Within transition-state theory on HSE06-D3(BJ)//r2SCAN+rVV10 (no better than guessing on published processes), the initial uptake of GeH4 with no inhibitor on bare Si(100), with buckled dimers (p(2×2)) versus dried amorphous SiO2, with strained, exposed Si and 1.4 free OH per nm² (precursor partial pressure 10 Pa) (remark: r2SCAN+rVV10 missed its lab check on sticking probabilities; first steps on ideal surfaces, not a film's selectivity; one patch of a glass that a learned potential made; the limits are for a further step that takes 1 s or no time; the slab has a lower form; this approach missed its lab check on selectivity; uptake on bare Si may be too low) is found to have a lower bound of the base-10 logarithm of the relative uptake rate on bare silicon versus dried SiO2 at 400 °C of 4.0, a lower bound of the base-10 logarithm of the relative uptake rate on bare silicon versus dried SiO2 at 500 °C of 3.6, a lower bound of the base-10 logarithm of the relative uptake rate on bare silicon versus dried SiO2 at 600 °C of 2.9, an upper bound on log10 of the uptake rate ratio of bare Si to dried SiO2 at 400 °C of 7.5, an upper bound on log10 of the uptake rate ratio of bare Si to dried SiO2 at 500 °C of 7.0 and an upper bound on log10 of the uptake rate ratio of bare Si to dried SiO2 at 600 °C of 6.8.